{"formula": "HfV2C2", "sg": "R-3m", "case": "[11-20] axis strained by +3%, remaining dimensions unchanged", "xc": "r2SCAN meta-GGA", "mean NN distance [Å]": 2.084, "shortest V nearest-neighbour distance [Å]": 2.034, "maximum first-shell bond length around vanadium [Å]": 2.066}
{"formula": "Co3Si", "sg": "P6_3/mmc", "case": "[0001] axis strained by +3%, remaining dimensions unchanged", "xc": "r2SCAN meta-GGA", "mean NN distance [Å]": 2.441, "shortest Si nearest-neighbour distance [Å]": 2.446, "maximum first-shell bond length around silicon [Å]": 2.461}
{"formula": "SrPbO2", "sg": "P-3m1", "case": "using the BaSrO2 cell parameters", "xc": "HSE06 hybrid DFT", "mean NN distance [Å]": 2.637, "average distance from the Pb site to its 6 nearest neighbors [Å]": 2.674}
{"formula": "Sr2Al2Te5", "sg": "P-3m1", "case": "using the Ca2Al2Te5 cell parameters", "xc": "r2SCAN+D3(BJ)", "mean NN distance [Å]": 2.764, "average distance from the Sr site to its 6 nearest neighbors [Å]": 3.184}
{"formula": "MnCoPd2Cu8", "sg": "I4mm", "case": "on the lattice of MnCoPd2Ni8", "xc": "r2SCAN meta-GGA", "mean NN distance [Å]": 2.494, "average distance from the Cu site to its 12 nearest neighbors [Å]": 2.519}
{"formula": "Ti3TaCd2C2", "sg": "P3m1", "case": "using the Ti3TaIn2C2 cell parameters", "xc": "r2SCAN meta-GGA", "mean NN distance [Å]": 2.348, "average distance from the Cd site to its 12 nearest neighbors [Å]": 3.078}
{"formula": "NbSnS2Se2", "sg": "C2/m", "case": "+3% shear deformation between [010] and [001]", "xc": "r2SCAN+D3(BJ)", "mean NN distance [Å]": 2.554, "shortest Nb nearest-neighbour distance [Å]": 2.487, "maximum first-shell bond length around niobium [Å]": 2.606}
{"formula": "In2Al4AsPSb4", "sg": "Cm", "case": "+3.38% shear strain between [001] and [010]", "xc": "r2SCAN meta-GGA", "mean NN distance [Å]": 2.600, "shortest Al nearest-neighbour distance [Å]": 2.513, "maximum first-shell bond length around aluminum [Å]": 2.680}
{"formula": "TaMoReSe6", "sg": "Cm", "case": "+0.75% shear strain between [001] and [010]", "xc": "r2SCAN+D3(BJ)", "mean NN distance [Å]": 2.523, "shortest Ta nearest-neighbour distance [Å]": 2.554, "maximum first-shell bond length around tantalum [Å]": 2.576}
{"formula": "InFeGaF6", "sg": "C2", "case": "uudd state", "xc": "DFT (PBEsol)", "mean NN distance [Å]": 2.018}
{"formula": "SbS3", "sg": "P-1", "case": "using the VS3 cell parameters", "xc": "r2SCAN+D3(BJ)", "mean NN distance [Å]": 2.121, "average distance from the Sb site to its 8 nearest neighbors [Å]": 2.785}
{"formula": "MnSe", "sg": "P-3m1", "case": "ε_biax = +2% in the (0001) plane, all other strains zero", "xc": "r2SCAN+rVV10", "mean NN distance [Å]": 2.547, "shortest Mn nearest-neighbour distance [Å]": 2.547, "maximum first-shell bond length around manganese [Å]": 3.124}
{"formula": "epsilon-Cu3Sn", "sg": "Pmmn", "case": "+4.5% shear strain between [010] and [100]", "xc": "r2SCAN meta-GGA", "mean NN distance [Å]": 2.595, "shortest Cu nearest-neighbour distance [Å]": 2.573, "maximum first-shell bond length around copper [Å]": 2.964}
{"formula": "ScInC3N6", "sg": "Cm", "case": "using the YScC3N6 cell parameters", "xc": "r2SCAN meta-GGA", "mean NN distance [Å]": 1.390, "average distance from the In site to its 7 nearest neighbors [Å]": 2.385}
{"formula": "VZrPtS6", "sg": "P3m1", "case": "using the HfZrPtS6 cell parameters", "xc": "rev-vdW-DF2", "mean NN distance [Å]": 2.472, "average distance from the V site to its 6 nearest neighbors [Å]": 2.446}
{"formula": "Ta2Se3", "sg": "P2_1/m", "case": "[100] axis strained by +1.5%, remaining dimensions unchanged", "xc": "r2SCAN meta-GGA", "mean NN distance [Å]": 2.579, "shortest Se nearest-neighbour distance [Å]": 2.521, "maximum first-shell bond length around selenium [Å]": 3.154}